Task: estimate the HSE06 on r2SCAN geometries result for an O atom (bonded to 1 In and 2 Ga; 3.49 Å from the defect) at an O vacancy holding one H (charge -1; as H on metal; the missing O was bonded to 2 Ga and 1 Zn; nearest metals Zn at 1.6 Å, Ga at 1.7 Å, Ga at 1.9 Å, Ga at 3.2 Å and Ga at 3.2 Å) in amorphous oxide with a metal composition of In:Ga:Zn = 1:4:1 (remark: such values missed their lab check; a learned potential made the glass; metals trap two of the electrons, and in HSE06 such forms are almost never as stable as charge +1).
Answer: ¹⁷O quadrupole coupling C_Q (eQV_zz/h) 4.41 MHz

Task: estimate the LAK on r2SCAN geometries result for an O atom (bonded to 2 In, 1 Ga and 1 Zn at 1.94 to 2.22 Å) in amorphous oxide with a metal composition of In:Ga:Zn = 4:1:1 (melt-quench model no. 7, without defects) (remark: such values missed their lab check; a learned potential made the glass; the sign means little, as η is near 1).
Answer: ¹⁷O quadrupole coupling C_Q (eQV_zz/h) -2.71 MHz

Q: What does LAK on r2SCAN geometries give for an O atom (bonded to 2 Ga and 1 Zn; 2.72 Å from the defect) at two interstitial H from a split H2 (charge 0; as one H on metal and a hydroxyl; the metals nearest to either H are Ga at 1.6 Å, Ga at 2.4 Å, Ga at 2.5 Å, Zn at 2.8 Å and Ga at 3.0 Å) in a-GaZnO (Ga:Zn = 5:1) (remark: such values missed their lab check; a learned potential made the glass)?
A: The ¹⁷O quadrupole coupling C_Q (eQV_zz/h) is 5.21 MHz.

Task: estimate the HSE06 on r2SCAN geometries result for an O atom (bonded to 2 In and 1 Ga; 3.37 Å from the defect) at an O vacancy (charge 0; the missing O was bonded to 3 Ga; nearest metals Ga at 1.4 Å, Ga at 1.9 Å, Ga at 2.3 Å, In at 3.4 Å and Ga at 3.7 Å) in amorphous In-Ga oxide (In:Ga = 1:1) (remark: such values missed their lab check; a learned potential made the glass).
Answer: ¹⁷O quadrupole coupling C_Q (eQV_zz/h) 5.55 MHz

Task: estimate the LAK on r2SCAN geometries result for an O atom (bonded to 3 Ga at 1.83 to 2.02 Å) in amorphous-phase Ga2O3 (melt-quench model no. 6, without defects) (remark: such values missed their lab check; a learned potential made the glass).
Answer: ¹⁷O quadrupole coupling C_Q (eQV_zz/h) 5.25 MHz

Task: estimate the DFT-r2SCAN result for an O atom (bonded to 4 Zn; 2.27 Å from the defect) at an O vacancy (charge +2; the missing O was bonded to 4 Zn; nearest metals Zn at 2.2 Å, Zn at 2.2 Å, Zn at 2.3 Å, Zn at 2.6 Å and In at 2.9 Å) in amorphous In-Zn oxide (In:Zn = 1:5) (remark: such values missed their lab check; a learned potential made the glass; the sign means little, as η is near 1).
Answer: ¹⁷O quadrupole coupling C_Q (eQV_zz/h) -1.48 MHz and EFG tensor asymmetry 0.95

Task: estimate the HSE06 on r2SCAN geometries result for an O atom (bonded to 1 Ga and 3 Zn; 2.68 Å from the defect) at an O vacancy holding one H (charge +1; as H on metal; the missing O was bonded to 4 Zn; nearest metals Zn at 1.7 Å, Zn at 2.0 Å, Zn at 2.2 Å, Zn at 2.7 Å and Zn at 3.2 Å) in a-GaZnO (Ga:Zn = 1:2) (remark: such values missed their lab check; a learned potential made the glass).
Answer: ¹⁷O quadrupole coupling C_Q (eQV_zz/h) 2.12 MHz

Q: What does DFT-r2SCAN give for an O atom (bonded to 1 Ga and 2 Zn; 3.00 Å from the defect) at interstitial H (charge -1; as H on metal; nearest metals Zn at 1.6 Å, Zn at 1.7 Å, Zn at 2.7 Å, Zn at 2.9 Å and Zn at 3.0 Å) in a-GaZnO (Ga:Zn = 1:5) (remark: such values missed their lab check; a learned potential made the glass; usually not the lowest form at this charge; includes a lasting rearrangement of the glass)?
A: The ¹⁷O quadrupole coupling C_Q (eQV_zz/h) is 5.63 MHz and the EFG tensor asymmetry is 0.35.

Q: What does DFT-r2SCAN give for an O atom (bonded to 1 In and 2 Zn; 3.08 Å from the defect) at an O vacancy holding one H (charge -1; as H on metal; the missing O was bonded to 1 In, 1 Ga and 2 Zn; nearest metals Zn at 1.6 Å, Ga at 1.7 Å, Zn at 2.0 Å, In at 2.6 Å and Zn at 3.2 Å) in amorphous In-Ga-Zn oxide (In:Ga:Zn = 4:2:3) (remark: such values missed their lab check; a learned potential made the glass; it may ionize in a larger cell; metals trap two of the electrons, and in HSE06 such forms are almost never as stable as charge +1)?
A: The ¹⁷O quadrupole coupling C_Q (eQV_zz/h) is 4.90 MHz and the EFG tensor asymmetry is 0.75.

Q: What does LAK on r2SCAN geometries give for an O atom (bonded to 2 In and 2 Zn; 2.52 Å from the defect) at interstitial H (charge -1; as H on metal; nearest metals Zn at 1.8 Å, Zn at 1.8 Å, Zn at 2.5 Å, Zn at 2.7 Å and In at 3.0 Å) in amorphous oxide with a metal composition of In:Ga:Zn = 1:1:2 (remark: such values missed their lab check; a learned potential made the glass; usually not the lowest form at this charge)?
A: The ¹⁷O quadrupole coupling C_Q (eQV_zz/h) is 1.52 MHz.

Q: What does r2SCAN with semicore states give for an O atom (bonded to 1 In and 2 Ga at 1.84 to 2.23 Å) in amorphous In-Ga-Zn oxide (In:Ga:Zn = 2:3:1) (defect-free, quenched sample 5) (remark: such values missed their lab check; a learned potential made the glass)?
A: The ¹⁷O quadrupole coupling C_Q (eQV_zz/h) is 5.95 MHz.

Task: estimate the DFT-r2SCAN result for an O atom (bonded to 2 In and 1 Ga; 3.07 Å from the defect) at interstitial H (charge -1; as a hydroxyl; nearest metals Ga at 2.6 Å, Ga at 2.7 Å, In at 2.9 Å, Ga at 3.0 Å and Ga at 3.4 Å) in amorphous-phase InGaZnO4 (remark: such values missed their lab check; a learned potential made the glass; metals trap two of the electrons, and in HSE06 such forms are almost never as stable as charge +1; includes a lasting rearrangement of the glass).
Answer: ¹⁷O quadrupole coupling C_Q (eQV_zz/h) 5.16 MHz and EFG tensor asymmetry 0.51

Task: estimate the HSE06 on r2SCAN geometries result for an O atom (bonded to 2 Ga and 1 Zn; 3.04 Å from the defect) at an O vacancy holding two H (charge +2; as one H on metal and a hydroxyl; the missing O was bonded to 2 Ga and 1 Zn; nearest metals Ga at 1.7 Å, Ga at 1.9 Å, Zn at 2.3 Å, Zn at 2.7 Å and Ga at 3.4 Å) in amorphous Ga-Zn oxide (Ga:Zn = 1:1) (remark: such values missed their lab check; a learned potential made the glass; the sign means little, as η is near 1).
Answer: ¹⁷O quadrupole coupling C_Q (eQV_zz/h) -4.54 MHz

Task: estimate the LAK on r2SCAN geometries result for an O atom (bonded to 2 Ga and 1 Zn; 2.96 Å from the defect) at an O vacancy (charge 0; the missing O was bonded to 1 In and 2 Zn; nearest metals Zn at 1.6 Å, In at 1.6 Å, Zn at 1.9 Å, Ga at 3.4 Å and Ga at 3.6 Å) in amorphous In-Ga-Zn oxide (In:Ga:Zn = 1:2:1) (remark: such values missed their lab check; a learned potential made the glass).
Answer: ¹⁷O quadrupole coupling C_Q (eQV_zz/h) 5.29 MHz

Task: estimate the LAK on r2SCAN geometries result for an O atom (bonded to 4 In at 2.14 to 2.30 Å) in a-InZnO (In:Zn = 5:1) (melt-quench model no. 6, without defects) (remark: such values missed their lab check; a learned potential made the glass).
Answer: ¹⁷O quadrupole coupling C_Q (eQV_zz/h) 1.26 MHz

Q: What does LAK on r2SCAN geometries give for an O atom (bonded to 2 In and 2 Ga at 1.91 to 2.26 Å) in a-InGaO (In:Ga = 2:1) (melt-quench model no. 7, without defects) (remark: such values missed their lab check; a learned potential made the glass)?
A: The ¹⁷O quadrupole coupling C_Q (eQV_zz/h) is -1.42 MHz.